Computed values

cubic diamond (carbon), Li substitutional (LiC), in its lowest form at each charge
functional: DFT-HSE06
lowest principal value of the elastic dipole tensor for q = -1, EF = E_VBM (positive = expansive): 11.0 eV
intermediate principal value of the elastic dipole tensor (positive = expansive) for charge state -1, Fermi level at the VBM: 12.8 eV
maximum eigenvalue of the elastic dipole tensor Pij for q = -1 and EF = E_VBM (positive = expansive): 24.4 eV

monoclinic hafnium dioxide [P21/c], Rh replacing Hf (RhHf), in its lowest form at each charge
functional: DFT-HSE06
remark: the spin is unsure; the supercell may bias an open shell's anisotropy; not checked against measurements
lowest principal value of the elastic dipole tensor for q = +1, EF = E_VBM (positive = expansive): -13.1 eV
intermediate principal value of the elastic dipole tensor (positive = expansive) for charge state +1, Fermi level at the VBM: -2.7 eV
maximum eigenvalue of the elastic dipole tensor Pij for q = +1 and EF = E_VBM (positive = expansive): 6.5 eV

indium gallium zinc oxide [P2/m], Mg replacing Zn paired with interstitial O (Mg_Zn–O_i), with its cations ordered, in its lowest form at each charge
functional: DFT-HSE06
remark: the supercell may bias an open shell's anisotropy; not checked against measurements
lowest principal value of the elastic dipole tensor for q = +1, EF = E_VBM (positive = expansive): 8.6 eV
intermediate principal value of the elastic dipole tensor (positive = expansive) for charge state +1, Fermi level at the VBM: 9.3 eV
maximum eigenvalue of the elastic dipole tensor Pij for q = +1 and EF = E_VBM (positive = expansive): 14.6 eV

monoclinic ZrO2 [P21/c], interstitial Al, in the lowest form on its migration path
functional: DFT-HSE06
remark: not checked against measurements
lowest principal value of the elastic dipole tensor for q = +3, EF = E_VBM (positive = expansive): -1.6 eV
intermediate principal value of the elastic dipole tensor (positive = expansive) for charge state +3, Fermi level at the VBM: 11.7 eV
maximum eigenvalue of the elastic dipole tensor Pij for q = +3 and EF = E_VBM (positive = expansive): 19.8 eV

4H-SiC [P63mc], P on C's site next to a vacancy of C, in its lowest form at each charge
functional: DD-r2SCAN
remark: not checked against measurements
lowest principal value of the elastic dipole tensor for q = +2, EF = E_VBM (positive = expansive): 7.1 eV
intermediate principal value of the elastic dipole tensor (positive = expansive) for charge state +2, Fermi level at the VBM: 12.5 eV
maximum eigenvalue of the elastic dipole tensor Pij for q = +2 and EF = E_VBM (positive = expansive): 24.9 eV

HfZrO4 [Pc], Al on Zr's site next to C on O's site, an ordered alloy, in its lowest form at each charge
functional: DFT-HSE06
remark: the supercell may bias an open shell's anisotropy; not checked against measurements
lowest eigenvalue of the elastic dipole tensor in charge state 0 (positive for lattice expansion): -0.2 eV
P2 (q = 0), elastic dipole tensor eigenvalue with P1 ≤ P2 ≤ P3 (positive for expansion): 5.0 eV
largest principal value of the elastic dipole tensor in charge state 0 (positive for lattice expansion): 12.4 eV

aluminium nitride, Zn replacing Al paired with H in an interstitial position (Zn_Al–H_i), in its lowest form at each charge
functional: DD-r2SCAN
remark: not checked against measurements
lowest eigenvalue of the elastic dipole tensor in charge state 0 (positive for lattice expansion): 9.7 eV
P2 (q = 0), elastic dipole tensor eigenvalue with P1 ≤ P2 ≤ P3 (positive for expansion): 9.7 eV
largest principal value of the elastic dipole tensor in charge state 0 (positive for lattice expansion): 13.5 eV

elemental silicon, C substitutional paired with O in an interstitial position (C_Si–O_i), in its lowest form at each charge
functional: DFT-HSE06
lowest eigenvalue of the elastic dipole tensor in charge state 0 (positive for lattice expansion): -13.8 eV
P2 (q = 0), elastic dipole tensor eigenvalue with P1 ≤ P2 ≤ P3 (positive for expansion): -12.8 eV
largest principal value of the elastic dipole tensor in charge state 0 (positive for lattice expansion): 0.8 eV

orthorhombic nickel monosilicide [Pnma], Li replacing Ni (LiNi)
functional: RPBE
remark: not checked against measurements
P_min, lowest principal value of the elastic dipole tensor Pij (P > 0 for expansion): 2.6 eV
intermediate eigenvalue of the elastic dipole tensor (positive for lattice expansion): 2.9 eV
P1 (elastic dipole principal values ordered P1 ≥ P2 ≥ P3, positive for dilatation of the crystal): 3.1 eV

alpha-Al2O3 [R-3c], interstitial Ca, in the lowest form on its migration path
functional: DFT-HSE06
remark: not checked against measurements
lowest principal value of the elastic dipole tensor for q = +2, EF = E_VBM (positive = expansive): 23.7 eV
intermediate principal value of the elastic dipole tensor (positive = expansive) for charge state +2, Fermi level at the VBM: 29.8 eV
maximum eigenvalue of the elastic dipole tensor Pij for q = +2 and EF = E_VBM (positive = expansive): 54.8 eV

c-boron nitride, interstitial B (B_i), in its lowest form at each charge
functional: DFT-r2SCAN
remark: not checked against measurements
lowest eigenvalue of the elastic dipole tensor in charge state 0 (positive for lattice expansion): 20.0 eV
P2 (q = 0), elastic dipole tensor eigenvalue with P1 ≤ P2 ≤ P3 (positive for expansion): 28.6 eV
largest principal value of the elastic dipole tensor in charge state 0 (positive for lattice expansion): 44.1 eV

bixbyite indium sesquioxide [Ia-3], Cl replacing O paired with an O-site vacancy (ClO–VO), in the lowest form on its migration path
functional: DFT-PBEsol
remark: a rival form or path lies close; not checked against measurements
lowest principal value of the elastic dipole tensor for q = +3, EF = E_VBM (positive = expansive): 10.7 eV
intermediate principal value of the elastic dipole tensor (positive = expansive) for charge state +3, Fermi level at the VBM: 16.5 eV
maximum eigenvalue of the elastic dipole tensor Pij for q = +3 and EF = E_VBM (positive = expansive): 20.6 eV

quartz (silicon dioxide) [P3221], F replacing O paired with P replacing Si (FO–PSi), in its lowest form at each charge
functional: DD-r2SCAN
remark: not checked against measurements
lowest eigenvalue of the elastic dipole tensor in charge state 0 (positive for lattice expansion): -0.2 eV
P2 (q = 0), elastic dipole tensor eigenvalue with P1 ≤ P2 ≤ P3 (positive for expansion): 3.8 eV
largest principal value of the elastic dipole tensor in charge state 0 (positive for lattice expansion): 9.0 eV

tetragonal germanium oxide, As replacing Ge paired with a Ge-site vacancy (AsGe–VGe), in its lowest form at each charge
functional: DFT-HSE06
remark: not checked against measurements
lowest principal value of the elastic dipole tensor for q = -3, EF = E_VBM (positive = expansive): 4.1 eV
intermediate principal value of the elastic dipole tensor (positive = expansive) for charge state -3, Fermi level at the VBM: 8.5 eV
maximum eigenvalue of the elastic dipole tensor Pij for q = -3 and EF = E_VBM (positive = expansive): 13.3 eV

zircon-type hafnium orthosilicate, P replacing Si paired with H in an interstitial position (P_Si–H_i), in its lowest form at each charge
functional: DFT-HSE06
remark: the pair may not be bound; not checked against measurements
lowest principal value of the elastic dipole tensor for q = +2, EF = E_VBM (positive = expansive): -1.5 eV
intermediate principal value of the elastic dipole tensor (positive = expansive) for charge state +2, Fermi level at the VBM: -0.2 eV
maximum eigenvalue of the elastic dipole tensor Pij for q = +2 and EF = E_VBM (positive = expansive): 5.7 eV

Si2N2O [Cmc21], Co on Si's site, in its lowest form at each charge
functional: DD-r2SCAN
remark: the supercell may bias an open shell's anisotropy; not checked against measurements
lowest principal value of the elastic dipole tensor for q = -1, EF = E_VBM (positive = expansive): 5.6 eV
intermediate principal value of the elastic dipole tensor (positive = expansive) for charge state -1, Fermi level at the VBM: 10.5 eV
maximum eigenvalue of the elastic dipole tensor Pij for q = -1 and EF = E_VBM (positive = expansive): 13.4 eV